crystal & system & theory & remark & longitudinal sound speed along c at open circuit [km/s] \\
\hline
wurtzite ZnO with titanium substituted on 4.17% of cation sites and a compensating cation-vacancy concentration of 4.17% of cation sites & stress-free, Zn$_{44}$Ti$_2$O$_{48}$ SQS supercell, one configuration & HSE06 & not checked against measurements & 6.10 \\